Task: estimate the vdW-DF3-opt2 result for the Pb3Ta2SeS3 (0001) surface [R3m].
Answer: surface energy 0.43 J m⁻²

Task: estimate the r2SCAN+rVV10 result for the In2SiF6 (3 3 1) surface [Fm-3m].
Answer: surface energy 0.19 J m⁻²

Q: What does DFT (r2SCAN) give for the (101) surface of TiPdSi [Pnma]?
A: The surface energy is 2.26 J m⁻².

Task: estimate the DFT (r2SCAN) result for the (2 0 -1) facet of potassium zinc oxide K2Zn3O4 [C2/c].
Answer: surface energy 0.67 J m⁻²